{"compound": "zinc-blende gallium(III) arsenide", "system": "Mo dopant on a Ga site, q = -1", "method": "DFT (r2SCAN)", "remark": "such values missed their lab check; one k-point can split like atoms by about 0.3 eV", "initial-state As 3d binding-energy shift from the perfect crystal (mean over 4 atoms 2.4 Å from the defect's centre) [eV]": -0.54}